First-principles data

monoclinic Li2FeO3 (P21/c) by r²SCAN+U -> density 3.88 g/cc, ΔE vs. competing phases -1 meV per atom
cubic ZrFe4P12 (Im-3) by r2SCAN -> bulk modulus B 171 GPa
rhombohedral MoBeB2 (R-3m) by PBE -> density 6.21 g/cc, ΔE vs. competing phases 288 meV per atom, cohesive energy 5.69 eV/atom, N(EF) 0.32 per eV per atom
VSbO4 (I41md) by r²SCAN+rVV10 -> largest local moment 1.50 μ_B, magnetic polarization J 0.36 T, energy advantage of parallel spin alignment over the best alternative arrangement 2 meV per magnetic atom
tetragonal Ba3SiO3 (P4/nbm) by r2SCAN -> net spin moment 0.00 μ_B/atom
hexagonal LiSrAs (P63/mmc) by r2SCAN -> bulk modulus B 43 GPa
Mn5RhIr2 (Cmmm) by r2SCAN -> largest local moment 3.71 μ_B, magnetic polarization J 0.45 T, magnitude of the spin polarization at the Fermi level 2 %, energy advantage of parallel spin alignment over the best alternative arrangement -200 meV per magnetic atom
rhombohedral Cs2KBP2 (R-3m) by r²SCAN+rVV10 -> enthalpy of formation -0.53 eV/atom